Computed values

With r²SCAN, we obtain for ordered CdS₀.₅Te₀.₂₅Se₀.₂₅ (space group Pm, no. 6) (remark: doubtful: it includes the strain energy of another functional's geometry) a ΔE_f of -0.7 eV/atom.
Calculations on ordered Hf₀.₅Zr₀.₅AsBr (space group P2/m, no. 10) with PBE+D3(BJ) yield a ΔE_f of -0.9 eV/atom.